Calculated properties

[GGA-PBE] AgReO4 (silver(I) perrhenate) (I41/a): calculated energy band gap = 2.47 eV
[GGA-PBEsol] SiP2O7 (P63/m), +1.5% biaxial strain in the (0001) plane: min. optical phonon freq. at Γ (imag. as negative) = 89.85 cm⁻¹
[vdW-DF-cx] Cs3NbO8 (cesium niobium oxide) (I-42m): average electron effective mass = 1.86 m₀
[r²SCAN] YGaO3 (yttrium gallium oxide) (R32), R32 site ordering, fraction of unlike pairs = 57%: calculated energy band gap = 3.09 eV